First-principles data

Within HSE06 hybrid DFT, P on Si's site next to interstitial H in Si2N2O [Cmc21] (charge -1, spin 1/2, about C1 symmetry, nucleus: Si with 1 O at 1.62 Å and 3 N at 1.72 to 1.73 Å, 2.74 Å from the atom with the most spin) (remark: this charge is never the stable one; the isotropic part lacks core polarization) is found to have a Fermi-contact hyperfine coupling a for silicon-29 of -9.47 MHz and an anisotropic ²⁹Si hyperfine constant b (A∥ = a + 2b) of -0.89 MHz. one Ar atom on free-standing graphene with a ten-atom hole (two fused rings) whose 8 rim atoms each carry one H was studied in rev-vdW-DF2 on r2SCAN+rVV10 geometries (remark: r2SCAN+rVV10 missed its lab check on the few such cases measured; partly strain, at r2SCAN+rVV10's lattice constant), where its E_TS − E_sheet − E_gas for permeation equals 0.214 eV and its ΔE‡ for passage through the sheet from the physisorption well equals 0.32 eV. polar orthorhombic Hf0.5Zr0.5O2 (space group Pca2₁) ((101) film, equibiaxial strain -2%, one SQS realization, cell contents Hf16Zr16O64) was studied in DFT (PBEsol) (remark: not checked against measurements), where its cell length a equals 5.242 Å, its b-axis lattice constant equals 4.934 Å and its lattice constant c equals 5.049 Å. Within ωB97M-V//r2SCAN+rVV10, HCOOH adsorbed on Si(111), with one H on each top Si atom (coverage 0.87 per nm², intact) (remark: not checked against measurements) is found to have an energy of adsorption, negative when adsorption is favorable of -0.20 eV. Within RPBE//rev-vdW-DF2, the (100) surface plane of iridium silicide IrSi [Pnma] (outer planes as cut: Ir2/Si/Si/Ir2 at depths of 0.0/1.0/1.8/2.8 Å, axes: 5.6 × 3.3 × 6.3 Å) (remark: not checked against measurements) is found to have a surface energy γ (at mid-range chemical potentials) of 2.7 J/m2. solid C14H36N8Si (SMILES CN(C)C(=N[Si](N=C(N(C)C)N(C)C)(N(C)C)N(C)C)N(C)C) (molecular crystal, space group P21/c, 4 formula units per primitive cell, hypothetical packing copied from the Ge analogue) was studied in r2SCAN+rVV10//rev-vdW-DF2 (remark: the same calculation in rev-vdW-DF2 missed its lab check on differences between like compounds), where its static-lattice sublimation energy equals 140.0 kJ/mol and its subl. enthalpy (298 K, ΔE_static − 2RT approximation) equals 135.1 kJ/mol. Within DFT (PBEsol), Si_Mo–V_Mo defect complex in molybdenum silicide Mo5Si3 [I4/mcm] (remark: the same calculation in r2SCAN missed its lab check on diffusion in compounds; a lower path may exist) is found to have an activation energy for migration within the ab plane of 4.01 eV, a basal-plane diffusion activation energy Q, E_f + E_m, stoichiometric composition at 300 °C of 6.74 eV and a migration energy in the basal plane, referenced to the lowest-energy metastable state on the migration path of 3.78 eV. the CHC(CF3)O* + O* → CC(CF3)O* + OH* step on the (0001) surface of Ru was studied in RPBE//rev-vdW-DF2, where its barrier height from the separately adsorbed reactants equals 1.57 eV. ScZn2 [P63/mmc] (r2SCAN structure) was studied in PBEsol + Boltzmann transport with a constant mean free path (remark: not checked against measurements), where its orbital magnetoresistance with the field perpendicular to the current (three-axis average, field × mean free path = 100 T nm) equals 4.4 %, its orbital magnetoresistance with the field perpendicular to the current (three-axis average, field × mean free path = 1000 T nm) equals 76 %, its longitudinal orbital MR (three-axis average, field × mean free path = 100 T nm) equals 2.5 % and its longitudinal orbital MR (three-axis average, field × mean free path = 1000 T nm) equals 34 %. Within r2SCAN+rVV10, the reaction O-H* + Ru(C6H6)(chd) → O-Ru(C6H6)(chd·H)* (Ru(C6H6)(chd) = (benzene)(1,3-cyclohexadiene)ruthenium) at a full inhibitor layer of (dimethylamino)trimethylsilane (bound by SiMe3(NMe2) + H* → SiC3H9* + C2H7N; 2.8 per nm²) on amorphous SiO2 with 4.1 OH/nm² (1.45 nm² supercell) (remark: not checked against measurements; a spectator ligand has slipped on or left its metal; one patch of a glass that a learned potential made; the slab has a lower form) is found to have a ΔE‡ relative to the separated reactants of 2.89 eV, a reaction barrier from the adsorbed state of 3.53 eV, a ΔE_TS = E_TS(with inhibitor) − E_TS(without inhibitor), best site on each surface of 3.22 eV and a ΔE_rxn (separated reactants → adsorbed products) of 2.35 eV. Within binary-encounter-Bethe (BEB) theory on Hartree-Fock orbitals with an ωB97M-V threshold, gaseous SOI2 (name: diiodooxosulfur) (remark: not checked against measurements) is found to have a total electron-impact ionization cross section at the peak of 14.1 Å² and an energy of the electron-impact ionisation cross-section maximum of 62 eV. the Si(SiH3)3-H + ClO⁻ reaction (aqueous Si-H oxidation, cluster model of Si) (microsolvated by 3 additional H2O, c(etchant) = 1 mol/L, oxidation in multiple steps) was studied in B3LYP-D4/C-PCM (remark: this method missed its lab check), where its rise in G at 25 °C evaluated between the same two points as the ωB97M-V barrier equals 83.4 kJ/mol. an isolated slab with 6 metal-atom layers built from bulk ferroelectric Pca21 HfO2 in the (010) orientation (bulk P ∥ c, clean slab) was studied in r2SCAN+rVV10 (remark: not checked against measurements), where its average bond length d_avg in cation layer 1 from the surface (mean of both sides of the slab) equals 2.075 Å, its average bond length d_avg in cation layer 2 from the surface (mean of both sides of the slab) equals 2.127 Å and its average bond length d_avg in cation layer 3 from the surface (mean of both sides of the slab) equals 2.135 Å. Within r2SCAN+rVV10, a full inhibitor layer of 1-hexyne (bound by BuCCH → C6H9* + ½ H2) on pristine W(110) (surface cell area 1.48 nm², 5.4 molecules nm⁻²) (remark: the full layer's count is a toss-up) is found to have an E_vac − E_F of 3.54 eV. interstitial C near the interface of SiO2 on 4H-SiC(11-20) (4.7 Å into the amorphous SiO2 from interface 1, bonded to 2 O + 1 Si at charge +2, bonded to 1 O + 2 Si at charge -2, Fermi level at the VBM of 4H-SiC, against graphite) was studied in HSE06 hybrid DFT (remark: one site in one model; includes a wider rearrangement of the stack; not converged with the cell's size; not checked against measurements), where its formation energy for a defect charge of +2 equals 1.58 eV. Within r2SCAN meta-GGA, the oxygen interstitial (O_i) in CuAl2 intermetallic [I4/mcm] (theta-phase crystal structure, 96 atomic sites per supercell) (remark: not checked against measurements) is found to have a site preference energy (by which it's more stable than O off-centre on a vacant Al site, in the Al-rich limit) of 1.06 eV and a site preference energy (by which it's more stable than O off-centre on a vacant Cu site, in the Al-rich limit) of 0.55 eV. Co(CO)3(NO) adsorbed on bare Mo(110) (coverage 0.89 per nm², intact) was studied in r2SCAN+rVV10, where its surface distortion energy equals 0.94 eV, its adsorbate deformation energy equals 5.71 eV, its adsorbate-surface interaction energy E_int at the adsorbed geometry equals -12.59 eV and its nonlocal dispersion contribution to the adsorption energy equals -0.78 eV. amorphous In_1Zn_3O_x was studied in r2SCAN meta-GGA (remark: a learned potential made the glass), where its average Bader net atomic charge of In equals 1.91 e, its average Bader net atomic charge of Zn equals 1.29 e and its average Bader net atomic charge of O equals -1.28 e. Within r2SCAN meta-GGA, an O atom (bonded to 2 In and 1 Ga; 3.42 Å from the defect) at an O vacancy holding one H (charge -1; as H on metal; the missing O was bonded to 1 In and 2 Zn; nearest metals In at 1.7 Å, Zn at 1.8 Å, Zn at 1.9 Å, Zn at 2.5 Å and Zn at 3.2 Å) in a-InGaZnO4 at a low density of 5.24 g/cm³ (remark: not checked against measurements; a learned potential made the glass; metals trap two of the electrons, and in HSE06 such forms are almost never as stable as charge +1; without the cell's charged background, about 0.2 eV higher per unit of positive charge; with the core hole its sign may differ) is found to have an initial-state ΔBE(O 1s) vs. the O mean in the defect-free film of -0.47 eV and an O 1s binding energy shift in the initial-state approximation, relative to the same atom without the defect of -0.32 eV. Within ωB97M-V/SMD//B3LYP-D4 with no outer waters, the formation of trigonal-bipyramidal [AlF(OH)(H2O)3]⁺(aq) from octahedral [AlF(OH)(H2O)4]⁺(aq) (both singlets) (balanced with H2O(l)) (remark: not checked against measurements) is found to have a Gibbs energy change under standard-state conditions at 25 °C of 11.3 kJ/mol. Within r2SCAN on HSE06 geometries, the aluminum-vacancy pair (Al_Si–Vac_C) in 4H-SiC (4H polytype, charge -2, spin 1/2, on the hexagonal site of Si and the quasi-cubic site of C, about Cs symmetry, nucleus: C with 4 Si at 1.85 to 1.91 Å, 3.73 Å from the atom with the most spin, mean of 2 alike) (remark: in a test radical the isotropic part was over 25% off the all-electron value) is found to have a carbon-13 contact hyperfine coupling of 3.72 MHz and a ¹³C anisotropic hyperfine parameter b (A∥ = a + 2b) of 1.07 MHz. an isolated pair of neutral Ni and Nb atoms (lowest electronic state found, classical scattering by the repulsive part of the potential, by centre-of-mass energy) was studied in scalar-relativistic LDA (remark: not checked against measurements), where its σ_MT(E = 100 eV) equals 3.62 Å², its σ_MT(E = 300 eV) equals 2.36 Å², its σ_MT(E = 1000 eV) equals 1.36 Å² and its σ_MT(E = 3000 eV) equals 0.727 Å². a single Br_Si defect 4.4 Å beneath the Si-terminated t-WSi2(112) surface was studied in RPBE on rescaled rev-vdW-DF2 geometries (remark: the same calculation in rev-vdW-DF2 missed its lab check on pure metals), where its formation energy of substitutional Br on the Si site relative to HBr(g) − 1/2 H2(g) and Si(s) equals 4.68 eV. Within scalar-relativistic r2SCAN, a neutral Ga atom interacting with a neutral Tc atom in vacuum (lowest-energy electronic solution found) is found to have a HOMO level at 0.7 Å separation of -4.87 eV, a HOMO level at 0.8 Å separation of -4.94 eV, a HOMO level at 0.9 Å separation of -5.06 eV, a HOMO level at 1 Å separation of -5.19 eV, a HOMO level at 1.1 Å separation of -4.53 eV and a HOMO level at 1.2 Å separation of -3.97 eV.